DFT results

aluminium nitride (AlN), V_N–S_N, charge +1, spin 1/2, about C1 symmetry, nucleus: Al with 3 N at 1.88 to 1.90 Å, 2.67 Å from the atom with the most spin by r2SCAN on HSE06 geometries (remark: the isotropic part lacks core polarization) → ²⁷Al isotropic hyperfine coupling constant 119 MHz, axial part b of the aluminum-27 hyperfine interaction (A∥ = A_iso + 2b) 15.4 MHz
initially clean Ta(110) after adsorption of 19.6 O atoms per nm², surface unit cell of 0.92 nm² by r2SCAN+rVV10 (remark: a rebuilt layer, which a real surface needn't reach; from a provisional projection) → ICOHP averaged over the bonds from added O to its Ta neighbours (5 bonded, one or more over 0.6 Å higher than the O) -3.33 eV, O–Ta bond order ⟨ICOBI⟩ for added O with 5-fold Ta coordination and at least one bonded Ta more than 0.6 Å above it 0.37
IrCl(CO)3/IrSi(011) (b < a < c setting, Si-terminated) with 7.6 Cl/nm² preadsorbed, 1.57 nm² surface supercell by rev-vdW-DF2 (remark: a bond is so stretched that an adsorbate may be little more than its pieces; the layer rearranges into a higher form than its reference, and a lower one may exist; an adsorbed state may be short-lived; it may split as it lands) → shortest Ir-Si distance (adsorbate Ir, surface Si) 2.36 angstrom, shortest Ir_ads–Ir_surf distance 2.87 angstrom, shortest C-Ir distance (adsorbate C, surface Ir) 2.06 angstrom, shortest Cl-Si distance (adsorbate Cl, surface Si) 2.15 angstrom, longest Ir-C bond length in the adsorbate 2.04 angstrom, longest C-O bond length in the adsorbate 1.19 angstrom
product complex of the gas-phase ligand exchange Ru(Me-amd)2(CO)2 + AlCl3 → Ru(Me-amd)Cl(CO)2 + Al(Me-amd)Cl2, singlet; Me-amd: N,N'-dimethylacetamidinate by ωB97X-D3(BJ) → length of the Ru–N bond that is cleaved in the reaction 2.16 angstrom, Mayer bond order (MBO) of the Ru–N bond cleaved during the reaction 0.35, length of the Al–Cl bond that is cleaved in the reaction 3.96 angstrom, Mayer bond order (MBO) of the Al–Cl bond cleaved during the reaction 0.00, separation of the ruthenium and chlorine atoms between which the reaction forms a bond 2.38 angstrom, bond order (Mayer) of the Ru–Cl bond formed on going from reactants to products 0.91
hafnium(IV) silicate (HfSiO4) (I4_1/amd), V_O–La_Hf, charge -1, atom: Hf with 7 O at 2.07 to 2.26 Å, 2.3 Å from the defect by HSE06 ΔSCF on r2SCAN geometries (remark: such values missed their lab check, which had only other elements; the frozen core may make Hf's shifts 10 to 20% too large) → ΔBE(Hf 4f) vs. defect-free bulk -0.64 eV
planar-constrained layered hexagonal phase of AlN with 8.33% of the cations replaced by Si and 8.33% of the anions by C, zero stress, one Al44Si4C4N44 special quasirandom structure (SQS) by DFT (LDA) (remark: not checked against measurements) → lattice parameter a 3.266 angstrom, lattice constant c 4.145 angstrom
bond scission in SiH3Cl* yielding SiH2Cl* + H* on Si-terminated Mo3Si(110) after adsorption of an additional 8.9 Si atoms nm⁻², 1.35 nm² surface supercell by RPBE//rev-vdW-DF2 (remark: it binds differently on the clean surface) → transition-state energy relative to that on the clean surface, both referenced to the gas phase 1.33 eV
α-cristobalite SiO2(101) surface with 4.9 single silanol groups per nm², C atom (in a molecule with no bond to the surface; bonded to 3 H and N; one of 6 alike) of intact adsorbed ZrCp(NMe2)3, at a coverage of 0.61/nm² by r2SCAN ΔSCF on r2SCAN+rVV10 geometries (remark: its lab check passed, but had no case like this; at best metastable, as a reacted form is lower) → C 1s BE (vs. E_vac of the adsorbate-free surface, one-point calibration to experiment) 290.89 eV